According to r²SCAN, an O atom (neighbours Ga at 1.91 Å (which has 5 O), In at 2.07 Å (5 O), In at 2.12 Å (5 O); 2.42 Å from the defect) at an O vacancy (charge +2; the missing O was bonded to 3 In and 1 Zn; nearest metals In at 2.2 Å, In at 2.3 Å, In at 2.6 Å, Zn at 2.7 Å and Ga at 3.1 Å) in non-crystalline InGaZnO4 formed by cooling at 3 kelvin per picosecond (remark: such values missed their lab check; a learned potential made the glass) has a C_Q (e²qQ/h) of ¹⁷O of 6.36 MHz and an asymmetry ηQ of the quadrupole coupling tensor of 0.11.